DFT results

rhombohedral CdGa4Sb4S in #160, Al at an interstitial site (Al_i) | the study of a defect in HSE06 (with r2SCAN+rVV10's lattice and size correction) | depth of the deepest CTL from the closest band edge (HSE06 hybrid functional) 0.04 eV